Computed values

Hf₂PS₂ (P-3m1, no. 164) by r²SCAN -> E_f -1.62 eV per atom
Mo₃Ti₄Zn (Im-3m, no. 229) by r²SCAN -> E_f -0.09 eV per atom
TaNb3 (Fm-3m) by r²SCAN -> E_f 0.00 eV per atom
AsSbTe₃ (P3m1, no. 156) by optB86b-vdW -> E_f -0.05 eV per atom